According to r2SCAN meta-GGA, a neutral vacant zirconium site (Va_Zr) in cubic ZrNbRu₂ (Fm-3m) (32-atom supercell, elemental reference states) has an energy of formation of 1.91 eV. At the rVV10 level, a neutral vacant platinum site (Va_Pt) in trigonal ZrTa₂Pt₂Se₁₀ (P-3m1) (45-atom supercell, elemental reference states) shows an energy of formation of 2.98 eV. According to PET-MAD-S 1.6 (machine-learned potential), a neutral vacant cadmium site (Va_Cd) (next to 1 Se and 3 Te) in rhombohedral Cd₃Hg₂SeTe₄ (R3m) (40-atom supercell, elemental reference states) has an energy of formation of 2.47 eV. According to r2SCAN meta-GGA, a neutral vacant sodium site (Va_Na) (site 2 of 2) in rhombohedral Na₂LaTlI₆ (R3) (30-atom supercell, elemental reference states) has an energy of formation of 3.63 eV. According to GGA-PBEsol, a neutral vacant iridium site (Va_Ir) in rhombohedral Ca₂IrSi (R3m) (28-atom supercell, elemental reference states) has an energy of formation of 2.18 eV. According to PBEsol+D3, a neutral Al vacancy (site 1 of 2) in AlGaN2 (P3m1) (32-atom cell, from the pure elements) (remark: doubtful: it includes the strain energy of another functional's geometry) has an energy of formation of 9.34 eV. According to PET-OMat-S+D3(BJ) (machine-learned potential), a neutral vacant sulfur site (Va_S) (site 3 of 6) in monoclinic Hf₅S₆Se₂Te₂ (Cm) (30-atom supercell, elemental reference states) has an energy of formation of 3.87 eV. According to optB86b-vdW, a neutral antimony-on-magnesium antisite defect (Sb_Mg) in tetragonal KMg₄Sb₃ (P4/mmm) (32-atom supercell, elemental reference states) (remark: doubtful: it includes the strain energy of another functional's geometry) has an energy of formation of 1.76 eV. At the rSCAN level, a neutral selenium-on-lead antisite defect (Se_Pb) in hexagonal MgPbSSe (P-6m2) (32-atom supercell, elemental reference states) (remark: doubtful: it includes the strain energy of another functional's geometry) shows an energy of formation of 2.21 eV. At the HSE06+D3(BJ) level, a neutral tin-on-titanium antisite defect (Sn_Ti) in monoclinic ZrTi₂SnSe₈ (C2/m) (36-atom supercell, elemental reference states) (remark: doubtful: it includes the strain energy of another functional's geometry) shows an energy of formation of 2.42 eV. According to PET-OMat-S (machine-learned potential), a neutral Mo-on-Ti antisite (site 3 of 4) in Ti2MoC2Si (P3m1) (48-atom cell, from the pure elements) has an energy of formation of 1.45 eV. At the HSE06 hybrid DFT level, a neutral vacant silver site (Va_Ag) in monoclinic IrAg₂Zn₅ (C2/m) (32-atom supercell, elemental reference states) (remark: doubtful: it includes the strain energy of another functional's geometry) shows an energy of formation of 0.51 eV. According to r2SCAN meta-GGA, a neutral aluminum-on-indium antisite defect (Al_In) in tetragonal InAl₂BN₄ (P-42m) (32-atom supercell, elemental reference states) has an energy of formation of -3.85 eV. According to r2SCAN meta-GGA, a neutral vacant gallium site (Va_Ga) (site 3 of 3) in orthorhombic InGa₃Al₃Sb₇ (Imm2) (28-atom supercell, elemental reference states) has an energy of formation of 2.85 eV. At the PET-MAD-S 1.6 (machine-learned potential) level, a neutral vacant platinum site (Va_Pt) (5-fold site) in tetragonal BaPt₂Ga₂ (P4/nmm) (30-atom supercell, elemental reference states) shows an energy of formation of 1.88 eV. At the GGA-PBEsol level, a neutral vacant copper site (Va_Cu) in cubic TiCo₄Cu (F-43m) (24-atom supercell, elemental reference states) shows an energy of formation of 2.17 eV. According to vdW-DF3-opt2, a neutral zirconium-on-hafnium antisite defect (Zr_Hf) (next to 9 Hf and 5 Pd) in tetragonal ordered Hf₁.₅Zr₀.₅Pd (P4mm) (24-atom supercell, elemental reference states) has an energy of formation of 0.04 eV. At the DFT-LDA level, a neutral vacant arsenic site (Va_As) (site 4 of 4) in orthorhombic Ga₇P₃As₄ (Imm2) (28-atom supercell, elemental reference states) (remark: doubtful: it includes the strain energy of another functional's geometry) shows an energy of formation of 3.12 eV. At the HSE06 hybrid DFT level, a neutral vacant sulfur site (Va_S) in monoclinic KAlS₂ (C2/c) (32-atom supercell, elemental reference states) (remark: doubtful: it includes the strain energy of another functional's geometry) shows an energy of formation of 3.61 eV. According to HSE06 hybrid DFT, a neutral zirconium-on-silver antisite defect (Zr_Ag) in tetragonal Zr₄Ag (I4/mmm) (supercell size: 25 atoms, chemical potential limit: Zr-rich) (remark: doubtful: it includes the strain energy of another functional's geometry) has an energy of formation of 1.60 eV. At the rMS-RPBEl level, a neutral vacant copper site (Va_Cu) (14-fold site) in tetragonal YCu₆Ge₂ (P4/mmm) (36-atom supercell, elemental reference states) (remark: doubtful: it includes the strain energy of another functional's geometry) shows an energy of formation of 0.92 eV. At the PET-OMat-S (machine-learned potential) level, a neutral vacant iridium site (Va_Ir) in tetragonal SrMgIrGe₂ (I-4m2) (25-atom supercell, elemental reference states) shows an energy of formation of 0.96 eV. At the SOGGA level, a neutral antimony-on-nickel antisite defect (Sb_Ni) in orthorhombic NiSbAs (Pmn2₁) (24-atom supercell, elemental reference states) (remark: doubtful: it includes the strain energy of another functional's geometry) shows an energy of formation of 1.79 eV. According to r2SCAN meta-GGA, a neutral zirconium interstitial (Zrᵢ) in cubic Zr₄As₃ (I-43d) (supercell size: 28 atoms, chemical potential limit: Zr-rich) has an energy of formation of 4.87 eV. According to SevenNet-l3i5 (machine-learned potential), a neutral tin-on-gallium antisite defect (Sn_Ga) (4-fold site) in tetragonal Ca₂Au₄Ga₃Sn (P-4m2) (30-atom supercell, elemental reference states) has an energy of formation of 0.20 eV. According to AM05, a neutral phosphorus interstitial (Pᵢ) in triclinic La₆AsP₂Te₃ (P-1) (36-atom supercell, elemental reference states) (remark: doubtful: it includes the strain energy of another functional's geometry) has an energy of formation of 1.17 eV. At the BEEF-vdW level, a neutral vacant osmium site (Va_Os) (6-fold site) in cubic Sc₄Os₇Ge₆ (Im-3m) (34-atom supercell, elemental reference states) (remark: doubtful: it includes the strain energy of another functional's geometry) shows an energy of formation of 1.81 eV. According to r2SCAN+D3(BJ), a neutral phosphorus-on-gallium antisite defect (P_Ga) (site 5 of 8) in rhombohedral ordered GaP₀.₃₇₅As₀.₆₂₅ (R3m) (48-atom supercell, elemental reference states) has an energy of formation of 3.06 eV. At the GGA-PBEsol level, a neutral Ta-on-Nb antisite in Ta2NbSb (P42/mmc) (32-atom cell, from the pure elements) shows an energy of formation of 0.26 eV. According to GGA-PBEsol, a neutral tungsten-on-tantalum antisite defect (W_Ta) (site 2 of 2) in monoclinic Ta₂W₃MoN₆ (Cm) (36-atom supercell, elemental reference states) has an energy of formation of 1.94 eV. According to GGA-PBEsol, a neutral vacant scandium site (Va_Sc) (6-fold site) in monoclinic Sc₆InS₄ (P2₁/m) (44-atom supercell, elemental reference states) has an energy of formation of 1.77 eV. At the GGA-PBEsol level, a neutral vacant zirconium site (Va_Zr) (next to 12 Co and 4 Zr) in monoclinic Zr₃Co₈Ni (Cm) (36-atom supercell, elemental reference states) (remark: doubtful: it relaxed to a cell whose proportions differ from the given one's by over 8%) shows an energy of formation of 3.07 eV.